{"formula": "Al3Co2Ba", "sg": "Cmcm", "xc": "r2SCAN", "enthalpy of formation [eV/atom]": -0.29}
{"formula": "Nb3SnS6", "sg": "P6_3/mcm", "case": "Mössbauer signal from 119Sn nuclei", "xc": "r2SCAN", "Sn IS vs. CaSnO3 or SnO2 [mm/s]": 3.83, "quadrupolar splitting for Sn [mm/s]": 0.15, "Vzz(Sn) [×10²¹ V/m²]": -1.76, "ηQ(Sn)": 0.00}